GGA-PBE gives GeSi3 [Cm] (-1% uniaxial strain along [001]) a maximum first-shell Ge–neighbour separation r<sub>max</sub> of 2.483 Å and an average transverse strain of 0.172 %. DFT-LDA predicts that MnFe3Ge8 [C222] (+1% uniaxial strain along [010]) has a maximum first-shell Ge–neighbour separation r<sub>max</sub> of 3.100 Å and an average transverse strain of -0.216 %. GGA-PBEsol gives Ge<sub>7</sub>Si<sub>5</sub> [No. 8] (-1.2% (001) biaxial strain) a maximum first-shell Ge–neighbour separation r<sub>max</sub> of 2.456 Å and a perpendicular strain ε<sub>⊥</sub> along the (001) normal of 0.778 %. r2SCAN meta-GGA predicts that RuPdNi<sub>2</sub>Ge<sub>4</sub> [No. 6] (+1% (001) biaxial strain) has a maximum first-shell Ge–neighbour separation r<sub>max</sub> of 2.900 Å and a perpendicular strain ε<sub>⊥</sub> along the (001) normal of -1.013 %.